Calculated properties

* In2Ga2AlSb5 (space group I-4m2): HSE12s m$_e$* 0.05 m_e
* SrSiAs2 (space group I-42d), (110) surface, 12.6 Å film: HSE06 calculated minimum direct band gap 1.991 eV
* Mg$_3$Zn$_3$S$_4$Se$_2$ (space group P3m1), Ga-on-Zn substitution (Ga$_\text{Zn}$) (site 2 of 3), on 1 of 12 sublattice sites: HSE06 (remark: doubtful) calculated maximum bandgap in the neighbourhood of the Fermi energy 1.776 eV, total magnetic moment per cell 0.500 μ_B, maximum local spin moment 0.167 μ_B
* Sc$_3$Zn$_4$SnSi (space group P$\bar{6}$): rMS-RPBEl enthalpy of formation -0.51 eV per atom
* AgCuIn$_2$Se$_2$Te$_2$ (space group C2), Bi-on-Te substitution (Bi$_\text{Te}$), on 1 of 8 sublattice sites: HSE06 (remark: doubtful: a hybrid seldom loses a moment, so this one has probably kept a false state from its start) calculated maximum bandgap in the neighbourhood of the Fermi energy 0.241 eV, calculated E$_{LUMO}$ − E$_{HOMO}$ 0.000 eV, total magnetic moment per cell 0.000 μ_B, maximum local spin moment 0.000 μ_B
* DyAl$_2$Si$_2$ (space group P$\bar{3}$m1): HISS (remark: not the ground state) net spin moment 1.02 Bohr magnetons per atom
* NaZr$_2$TiF$_{11}$ (space group C2/m), neutral O in an interstitial position (O$_\text{i}$), 30-site supercell: PBEsol+DMFT largest long-lived d-shell local moment in the paramagnetic state 0.997 μ_B, largest instantaneous d-shell magnetic moment 1.307 μ_B
* LiVSi$_2$O$_6$ pyroxene, (001) slab, 9.9 Å thin film: r2SCAN E$_{vac}$ − E$_{VBM}$ 5.44 eV
* Pd$_8$Ga$_2$Ge (space group Immm): r2SCAN-L density of states within about 0.4 eV of the Fermi energy 0.429 states/eV per atom
* Mg$_4$Au$_3$In (space group R$\bar{3}$m), Mn-on-Mg substitution (Mn$_\text{Mg}$) (next to 5 Au, 3 In and 6 Mg), doped with 6.25% manganese: mBEEF density of states within about 0.4 eV of the Fermi energy 0.294 states/eV per atom, spin polarisation in the vicinity of the Fermi level -9.35 %, total magnetic moment per cell 3.846 μ_B, maximum local spin moment 4.087 μ_B
* MgLaPdSi$_2$ (space group I$\bar{4}$m2), Sn-on-Si substitution (Sn$_\text{Si}$), on 1 of 10 sublattice sites: r2SCAN length of lattice vector a 4.256 Å, length of lattice vector c 10.94 Å, ⟨d⟩ from the doped site to its 5 NNs 2.724 Å, ΔV$_{atom}$/V$_{atom}$ 2.481 %
* Cd$_3$ZnS$_2$Se$_2$ (space group Cmm2), neutral Zn on the Cd site (Zn$_\text{Cd}$) (site 1 of 2), 32-atom simulation cell, with respect to the elemental phases: r2SCAN E$_{form}$ -0.16 eV
* Y$_2$NiZn (space group P4/mmm), (110) slab, 7.2 Å thin film: HISS density of states within about 0.2 eV of the Fermi energy 0.570 states/eV per atom
* Ni$_2$InGa$_2$ (space group P$\bar{3}$m1), (0001) slab, 9.7 Å thin film: r2SCAN+rVV10 calculated electronic band gap 0.00 eV
* Y$_4$Ni$_2$SiGe$_3$ (space group Cm): PBEsol enthalpy of formation -0.89 eV per atom
* La$_6$GeBi$_2$Te$_3$ (space group C2/m), neutral Ge on the Bi site (Ge$_\text{Bi}$), 36-site supercell: r2SCAN+rVV10 density of states within about 0.4 eV of the Fermi energy 0.352 states/eV per atom